Compound, Symmetry, Case, Theory, Result
Fe7Pd, R-3m, -, SevenNet-l3i5 (machine-learned potential), VRH shear modulus G 54.76 GPa; modulus of elasticity (Hill average) 152.3 GPa; c11 349.0 GPa; c12 208.2 GPa; c13 164.8 GPa; c33 318.8 GPa
Li3O4Re, I-42m, pressure: 10 GPa, GW (G₀W₀@r2SCAN), calculated smallest valence-to-conduction band gap at the same k-point 2.001 eV
InGa2AlSb4, I-4, -, DFT (r2SCAN), isotropic aggregate VS 2.418 km s⁻¹; Debye temperature (elastic) 255.9 K
Zn3Zr2TiN6, C2/m, -, r2SCAN+SOC, enthalpy of formation -0.99 eV atom⁻¹
MgMoN2, P63/mmc, "+1.6% uniaxial strain along [11-20], other dimensions held", hybrid DFT (HSE06), calculated bandgap energy 1.13 eV
CoGeMn2, F-43m, -, CHGNet 0.3.0 (machine-learned potential), average volume per atom 11.8 Å³/atom
Al2O11Si2Sn2, P-1, -, optB88-vdW, harmonic average of the effective mass of holes over crystal directions 3.237 mₑ
ordered Mg0.5Cd0.5Se0.25S0.75, P1, -, DFT-LDA, calculated bandgap energy 1.44 eV